First-principles data

LaY5Al4 (space group P4/mmm) | PET-OMat-S (machine-learned potential) (remark: without LO-TO splitting) | top optical phonon: 228 cm-1
TaPd2 (space group Immm), +1.2% biaxial strain in the (001) plane | optPBE-vdW (remark: without LO-TO splitting) | top optical phonon: 198 cm-1